DFT results

ωB97X-D3(BJ) run on the gas-phase abstraction RuF5 + SiCl3 → RuF4 + SiCl3F finished: q_Ru (Hirshfeld, product 1) = 0.99 e, Si-F distance (new bond, second product) = 1.58 Å, second-product Mayer bond order for the newly created Si–F bond = 1.18, Hirshfeld partial charge q(Si) in the second product = 0.42 e
ωB97X-D3(BJ) run on the gas-phase abstraction RuCl2(CO)3 + H → RuCl(CO)3 + HCl finished: q_Ru (Hirshfeld, product 1) = 0.29 e, H-Cl distance (new bond, second product) = 1.28 Å, second-product Mayer bond order for the newly created H–Cl bond = 0.99